Computed values

an α-In2Se3-type monolayer of In2S3 (at -2% biaxial strain, in a form with sixfold metals and the middle anion centred (AbCaB), on the polar form's lattice) was studied in r²SCAN+rVV10 (remark: not checked against measurements), where its total energy minus that of the polar structure equals -63.01 meV per 5-atom cell.